First-principles data

When Mg₈PtGe₂ in C2/m, no. 12 is calculated with r2SCAN, the Pt 5d projected DOS at the Fermi level (states/eV per Pt atom) is 0.12, the Ge 4s projected DOS at the Fermi level (states/eV per Ge atom) is 0.021 and the Ge 4p projected DOS at the Fermi level (states/eV per Ge atom) is 0.18. We ran r²SCAN+SOC on SrCuZn₂F₈ in Cmmm, no. 65 and found that its magnetic polarization J (spin only) is 0.07 T.